First-principles data

Crystal, Space group, Theory, Wavelength of the reflectance dip [nm], R at the reflectance dip [%]
IrMoPt, Imm2, r2SCAN meta-GGA, 740, 64
AgPd2RhSc4, R-3m, r2SCAN meta-GGA, 440, 23
AsBaPt, I41md, r2SCAN+rVV10, 410, 29
Au2BaCaGa2, P-3m1, r2SCAN meta-GGA, 630, 57